Calculated properties

HSE06 gives an added S atom (bonded to 3 O at 1.48 to 1.54 Å and 1 In at 2.57 Å; 0.9 Å into the amorphous InGaZnO4 from the interface) at an O vacancy with added S (charge +6; 0.9 Å into the amorphous InGaZnO4 from the interface) in a stack of amorphous InGaZnO4 capped with amorphous Al2O3 (remark: one small model of the interface; includes a wider rearrangement of the stack; an unsure alignment; atoms move off their sites) an IAO partial charge on S in the ground state of 1.86 e.
HSE06 predicts that an added S atom (bonded to 2 Si at 2.11 Å with an angle of 101°; 0.6 Å into the amorphous SiO2 from the Si0.75Ge0.25/SiO2 interface at the channel's lower face) at a Si dangling bond (backed by two Ge and one Si) with added S (charge -1; 0.2 Å into the Si0.75Ge0.25 from the Si0.75Ge0.25/SiO2 interface at the channel's lower face) in a stack of HfO2/SiO2 on Si0.75Ge0.25(001) strained to Si (remark: one small model of the interface; the alloy is an ordered stand-in) has an IAO partial charge on S in the ground state of -0.41 e.